* SrAgAsO4 (space group Imma): DFT (r2SCAN) volume per atom 15 Å³/atom